{"formula": "LuAu2", "sg": "I4/mmm", "case": "r2SCAN structure", "xc": "PBEsol + Boltzmann transport with a constant mean free path", "remark": "the same calculation in r2SCAN missed its lab check", "ordinary RH at 295 K (H ∥ a, low-field limit, negative if electron-like) [×10⁻¹⁰ m³/C]": -2.32, "ordinary part of the weak-field Hall coefficient at 295 K for H//c (RH < 0 if electron-like) [×10⁻¹⁰ m³/C]": 3.21, "direction-averaged initial slope dρ_H/dB of the ordinary Hall resistivity at 295 K (negative if electron-like) [×10⁻¹⁰ m³/C]": -0.477}
{"formula": "CuS2", "sg": "Pa-3", "case": "r2SCAN structure", "xc": "PBEsol + Boltzmann transport with a constant relaxation time", "remark": "the same calculation in r2SCAN missed its lab check on Hall coefficients for a constant mean free path", "ordinary RH at 295 K (low-field limit, negative if electron-like) [×10⁻¹⁰ m³/C]": 2.81}
{"formula": "Zr5Te4", "sg": "I4/m", "case": "r2SCAN-optimized geometry", "xc": "HSE06 + Boltzmann transport with a constant relaxation time", "remark": "the same calculation in r2SCAN missed its lab check on Hall coefficients for a constant mean free path; a component's sign depends on the scattering that is assumed", "ordinary RH at 295 K (H ∥ a, low-field limit, negative if electron-like) [×10⁻¹⁰ m³/C]": 1.58, "ordinary part of the weak-field Hall coefficient at 295 K for H//c (RH < 0 if electron-like) [×10⁻¹⁰ m³/C]": 9.67, "direction-averaged initial slope dρ_H/dB of the ordinary Hall resistivity at 295 K (negative if electron-like) [×10⁻¹⁰ m³/C]": 4.28}
{"formula": "beta-tantalum hemihydride", "case": "cell setting with a < b < c", "xc": "RPBE + Boltzmann transport with electron-phonon scattering", "remark": "the same calculation in r2SCAN missed its lab check on Hall coefficients for a constant mean free path", "ordinary RH at 295 K (H ∥ a, low-field limit, negative if electron-like) [×10⁻¹⁰ m³/C]": 1.77, "ordinary RH at 295 K (H ∥ b, low-field limit, negative if electron-like) [×10⁻¹⁰ m³/C]": 1.59, "ordinary part of the weak-field Hall coefficient at 295 K for H//c (RH < 0 if electron-like) [×10⁻¹⁰ m³/C]": 0.909, "direction-averaged initial slope dρ_H/dB of the ordinary Hall resistivity at 295 K (negative if electron-like) [×10⁻¹⁰ m³/C]": 1.42, "295 K Hall mobility calculated from directional means (phonon scattering only) [cm²/Vs]": 12}
{"formula": "RuSn2", "sg": "I4/mcm", "case": "r2SCAN structure", "xc": "HSE06 + Boltzmann transport with a constant mean free path", "remark": "the same calculation in r2SCAN missed its lab check; a component's sign depends on the scattering that is assumed", "ordinary RH at 295 K (H ∥ a, low-field limit, negative if electron-like) [×10⁻¹⁰ m³/C]": 1.55, "ordinary part of the weak-field Hall coefficient at 295 K for H//c (RH < 0 if electron-like) [×10⁻¹⁰ m³/C]": 1.65, "direction-averaged initial slope dρ_H/dB of the ordinary Hall resistivity at 295 K (negative if electron-like) [×10⁻¹⁰ m³/C]": 1.58}
{"formula": "B2 ScAu", "case": "r2SCAN-optimized geometry", "xc": "HSE06 + Boltzmann transport with a constant mean free path", "remark": "the same calculation in r2SCAN missed its lab check; the lattice has imaginary phonons at 295 K in one or more functionals", "ordinary RH at 295 K (low-field limit, negative if electron-like) [×10⁻¹⁰ m³/C]": 0.567}
{"formula": "Bi2Ge3Te6", "sg": "R3m", "case": "r2SCAN-optimized geometry", "xc": "PBEsol + Boltzmann transport with a constant relaxation time", "remark": "the same calculation in r2SCAN missed its lab check on Hall coefficients for a constant mean free path; without dispersion, so weakly bound layers or chains may lie too far apart; it has a gap, or nearly one, in some functional, so may be no metal; a component's sign depends on the scattering that is assumed", "ordinary RH at 295 K (H ∥ a, low-field limit, negative if electron-like) [×10⁻¹⁰ m³/C]": -212, "ordinary part of the weak-field Hall coefficient at 295 K for H//c (RH < 0 if electron-like) [×10⁻¹⁰ m³/C]": 1.30, "direction-averaged initial slope dρ_H/dB of the ordinary Hall resistivity at 295 K (negative if electron-like) [×10⁻¹⁰ m³/C]": -141}
{"formula": "Ni5Al3", "sg": "Cmmm", "case": "cell edges c, a, b in order of increasing length", "xc": "r2SCAN + Boltzmann transport with electron-phonon scattering", "remark": "this method missed its lab check on Hall coefficients for a constant mean free path", "ordinary RH at 295 K (H ∥ a, low-field limit, negative if electron-like) [×10⁻¹⁰ m³/C]": -1.34, "ordinary RH at 295 K (H ∥ b, low-field limit, negative if electron-like) [×10⁻¹⁰ m³/C]": -3.07, "ordinary part of the weak-field Hall coefficient at 295 K for H//c (RH < 0 if electron-like) [×10⁻¹⁰ m³/C]": -0.377, "direction-averaged initial slope dρ_H/dB of the ordinary Hall resistivity at 295 K (negative if electron-like) [×10⁻¹⁰ m³/C]": -1.60, "295 K Hall mobility calculated from directional means (phonon scattering only) [cm²/Vs]": 13}